formula & space group & system & measured & functional & remark & result \\
\hline
MoAu2 & P6/mmm & - & - & DFT-PBEsol & - & density of states within about 0.2 eV of the Fermi level 1.093 states/eV per atom; mean Fermi velocity 2.909 10⁵ m/s; spin polarisation near the Fermi level 10.52 %; largest spin moment on one atom 0.209 μB \\
MnAl6Ge2 & P-62m & using the MnAl6Sn2 cell parameters & - & DFT-r2SCAN & - & density of states within about 0.2 eV of the Fermi level 0.344 states/eV per atom; spin polarisation near the Fermi level -12.30 %; largest spin moment on one atom 1.898 μB \\
SnVS2Se2 & P-6m2 & - & - & rVV10 & - & density of states within about 0.2 eV of the Fermi level 0.566 states/eV per atom; spin polarisation near the Fermi level 18.15 %; largest spin moment on one atom 1.237 μB \\
Sc2Sb2Se3Te3 & Imm2 & - & - & AM05 & doubtful & density of states within about 0.2 eV of the Fermi level 0.500 states/eV per atom \\
FePt6Ni & P4/mmm & - & - & PBEsol+SOC & - & density of states within about 0.2 eV of the Fermi level 1.165 states/eV per atom; largest spin moment on one atom 3.099 μB; largest orbital moment on one atom, in size 0.092 μB \\
tetragonal chromium monoboride & I41/amd & under 10 GPa pressure & - & WC & - & density of states within about 0.2 eV of the Fermi level 0.500 states/eV per atom \\
AlGaN2 & P21/m & - & - & rev-vdW-DF2 & - & density of states within about 0.2 eV of the Fermi level 0.214 states/eV per atom \\
HfZrTiSe6 & Cm & using the HfZrTiS6 cell parameters & - & rev-vdW-DF2 & - & density of states within about 0.2 eV of the Fermi level 0.220 states/eV per atom \\
K2WCl4I2 & I4/mmm & - & - & LAK & - & density of states within about 0.2 eV of the Fermi level 0.979 states/eV per atom \\
NbRu2Ni & P4/mmm & (100) in-plane biaxial strain of -3.6%, no out-of-plane cell relaxation & - & DFT-r2SCAN & - & density of states within about 0.2 eV of the Fermi level 0.722 states/eV per atom; mean Fermi velocity 4.807 10⁵ m/s; energy relative to the unstrained cell 77.14 meV/atom; mean in-plane stress, positive in tension -26.81 GPa \\
CeN & Fm-3m & - & - & DFT-r2SCAN & doubtful & density of states within about 0.2 eV of the Fermi level 1.178 states/eV per atom \\
Y2Ga2Ge2N & I4/mmm & on the lattice of Y2Sc2Ge2N & - & optB88-vdW & - & density of states within about 0.2 eV of the Fermi level 0.342 states/eV per atom \\
Y2Sc2O & P4/mmm & under 4 GPa pressure & - & DFT-PBEsol & - & density of states within about 0.2 eV of the Fermi level 1.016 states/eV per atom \\
HfMnPt2 & P4/mmm & - & - & PBEsol+SOC & - & density of states within about 0.2 eV of the Fermi level 0.544 states/eV per atom; largest spin moment on one atom 2.916 μB; largest orbital moment on one atom, in size 0.024 μB \\
Ti5WRu4 & P4/mmm & under 8 GPa pressure & - & DFT (LDA) & - & density of states within about 0.2 eV of the Fermi level 0.479 states/eV per atom \\
ZrNbSnS6 & P3m1 & - & - & optPBE-vdW & - & density of states within about 0.2 eV of the Fermi level 0.309 states/eV per atom \\
Ru3Ir2Co2 & R-3m & - & - & optB86b-vdW & - & density of states within about 0.2 eV of the Fermi level 1.233 states/eV per atom; spin polarisation near the Fermi level -13.40 %; largest spin moment on one atom 1.403 μB \\
Ti5MoCu2 & I4/mmm & - & - & vdW-DF-C09 & - & density of states within about 0.2 eV of the Fermi level 1.348 states/eV per atom \\
B2 nickelous oxide & - & - & NiO (Fm-3m): ordered moment 1.9 μB (for Ni) & DFT-r2SCAN & not the ground state & density of states within about 0.2 eV of the Fermi level 1.018 states/eV per atom; mean Fermi velocity 2.040 10⁵ m/s; spin polarisation near the Fermi level -100 %; largest spin moment on one atom 1.484 μB \\
ZrVNi2Ge4 & P4mm & using the ZrTiNi2Ge4 cell parameters & - & DFT-PBEsol & - & density of states within about 0.2 eV of the Fermi level 0.753 states/eV per atom; spin polarisation near the Fermi level -8.99 %; largest spin moment on one atom 0.466 μB \\
Ba2Sr2Zn & I4/mmm & under uniaxial strain of +2.25% in the [100] direction, other dimensions fixed & - & OFR2 & - & density of states within about 0.2 eV of the Fermi level 1.260 states/eV per atom \\
Zr3SnN & Cmcm & - & - & N12 & - & density of states within about 0.2 eV of the Fermi level 0.464 states/eV per atom \\
CaYB2S6 & R-3 & - & - & WC & doubtful: the average over energy may be far from the value at the Fermi level itself, and can even change the other way & density of states within about 0.2 eV of the Fermi level 0.698 states/eV per atom \\
Pd2Sn3 & P63/mmc & -3% biaxial strain in the (10-10) plane & - & BLYP & - & density of states within about 0.2 eV of the Fermi level 0.336 states/eV per atom \\